{"formula": "SbOBr (antimony oxybromide)", "sg": "P4/nmm, No. 129", "case": "+3% biaxial strain in the (001) plane", "xc": "HSE06+D3", "strain normal to the (001) plane [%]": -3.614}
{"formula": "Ag1 Gd2 Zn1", "sg": "P4/mmm, No. 123", "case": "-1% biaxial strain in the (001) plane", "xc": "PBEsol", "strain normal to the (001) plane [%]": 1.289}
{"formula": "Ni2Ge (dinickel germanide)", "sg": "P4/nmm, No. 129", "case": "+2% biaxial strain in the (001) plane", "xc": "r2SCAN", "strain normal to the (001) plane [%]": -1.627}
{"formula": "Co9 Ga2 Zn1", "sg": "P4/mmm, No. 123", "case": "-1.5% biaxial strain in the (001) plane", "xc": "PBEsol", "strain normal to the (001) plane [%]": 2.367}